Q: What does HSE06+D3(BJ) give for C$_{2}$H$_{4}$N$_{2}$S$_{2}$ (space group P2$_{1}$/c) (external pressure of 1 GPa)?
A: The calculated E$_{g}$ is 3.21 eV.

Q: What does MEAM (force field) give for PdNi$_{2}$ (space group P-3m1) (+1.5% (0001) biaxial strain, out-of-plane dimension fixed)?
A: The ΔE vs. the undeformed cell is 7.367 meV/atom and the mean biaxial stress (tension positive) is 6.016 GPa.

Task: estimate the DFT (PBEsol) result for Co$_{6}$Ga$_{5}$Ge (space group Cmmm) (ferromagnetic order).
Answer: average DOS within approximately ±0.4 eV of the Fermi level 0.583 states/eV per atom, spin polarization P close to the Fermi level 20.24 % and maximum spin magnetic moment on a single atom 0.375 Bohr magnetons

Task: estimate the MS-PBEl result for Zr$_{2}$AuAg (space group Pmma).
Answer: average DOS within approximately ±0.2 eV of the Fermi level 0.539 states/eV per atom

Task: estimate the DFT (PBEsol) result for In$_{2}$AgAu$_{3}$Sn$_{3}$ (space group P3m1) (keeping the In$_{2}$CuAu$_{3}$Sn$_{3}$ lattice).
Answer: bulk modulus B 93 GPa

Task: estimate the DFT (LDA) result for Li3NbS3Se (space group R3m) (remark: doubtful: it includes the strain energy of another functional's geometry).
Answer: ΔH$_{f}$ -1.12 eV/atom

Task: estimate the GW (G0W0@HSE06) result for C$_{3}$H$_{5}$N$_{9}$ (space group P-1) (biaxially strained by -3% in the (001) plane).
Answer: calculated E$_{g}$ 6.73 eV

Task: estimate the PET-MAD-S 1.6+D3(BJ) (machine-learned potential) result for Cs$_{2}$Ag$_{2}$ZrSe$_{4}$ (space group P1).
Answer: ΔH$_{f}$ -1.06 eV/atom

Task: estimate the PBEsol+D3 result for SiBiSe3 (space group R-3).
Answer: m$_{e}$* 0.16 m_0

Task: estimate the BEEF-vdW result for Sc$_{4}$SiPS$_{2}$ (space group Cccm) (remark: doubtful: it includes the strain energy of another functional's geometry).
Answer: energy relative to the I-4m2 ordering 1.032 meV/atom

Task: estimate the v2-sregTM result for Zr$_{2}$Fe$_{2}$GeSb (space group I-42d) (ferromagnetic (001) planes stacked antiferromagnetically).
Answer: calculated E$_{g}$ 0.00 eV

Q: What does r2SCAN+rVV10 give for W$_{2}$Pt$_{2}$S$_{3}$Se$_{5}$ (space group Pm)?
A: The ΔH$_{f}$ is -0.48 eV/atom.

Task: estimate the hybrid DFT (HSE06) result for Na2MgZrSeS3 (space group Pm).
Answer: calculated E$_{g}$ 1.78 eV

Q: What does rev-vdW-DF2+SOC give for MnFe$_{3}$Te$_{4}$ (space group P-42m)?
A: The average DOS within approximately ±0.2 eV of the Fermi level is 1.196 states/eV per atom, the maximum spin magnetic moment on a single atom is 2.842 Bohr magnetons and the maximum absolute site-resolved orbital moment m$_{orb}$ is 0.187 Bohr magnetons.

Task: estimate the DFT (PBEsol) result for Hf$_{2}$CrMn$_{3}$ (space group R-3m) (biaxially strained by +1.2% in the (10-10) plane).
Answer: average DOS within approximately ±0.2 eV of the Fermi level 0.996 states/eV per atom, spin polarization P close to the Fermi level 35.61 %, maximum spin magnetic moment on a single atom 0.948 Bohr magnetons, ΔE vs. the undeformed cell 3.544 meV/atom and mean biaxial stress (tension positive) 3.388 GPa

Q: What does DFT (PBEsol) give for B2Al5P7 (space group R3m) (at 8 GPa)?
A: The m$_{e}$* is 0.34 m_0.